First-principles data

With B2GP-PLYP-D3(BJ)//ωB97X-D3(BJ), we obtain for the gas-phase dissociative ionization e⁻ + Os(OH)3 → Os(OH)2⁺ + OH + 2 e⁻ (remark: not checked against measurements; includes a large, rough spin-orbit shift; a ground state's spin is unsure) a thermodynamic energy threshold E_thr at 0 K of 11.46 eV. Calculations on the gas-phase dissociative ionization e⁻ + SnCl3(dmae) → SnCl3⁺ + dmae + 2 e⁻ (dmae: 2-dimethylaminoethoxo) with ωB97M-V//ωB97X-D3(BJ) (remark: not checked against measurements) yield a thermodynamic energy threshold E_thr at 0 K of 12.40 eV. Calculations on gas-phase CO⁺ formation via e⁻ + Rh(CO)(N2) → Rh(N2) + CO⁺ + 2e⁻ with r²SCAN-D4//ωB97X-D3(BJ) (remark: not checked against measurements) yield a thermodynamic energy threshold E_thr at 0 K of 16.22 eV. Calculations on the electron-attachment-induced cleavage of vapor-phase IrClBr2 into neutral IrClBr and the atomic bromine anion with r²SCAN-D4//ωB97X-D3(BJ) (remark: not checked against measurements) yield a thermodynamic energy threshold E_thr at 0 K of -1.02 eV.